First-principles data

α-cristobalite SiO2(101) with 4.9 single silanols per nm², band of the twist of CH2 bonded to C and Mo (mixed with the rock of CH3 bonded to C; one mode per cell) at the reacting site after the step O-MoCl4* + AlEt3 → O-MoEtCl3* + AlEt2Cl (earlier: MoCl5 binds at O-H and loses Cl as HCl), 1.6 nm² cell / rev-vdW-DF2 (remark: not checked against measurements; the product may have lower forms) / out-of-plane IR intensity per cell: 0.0 km/mol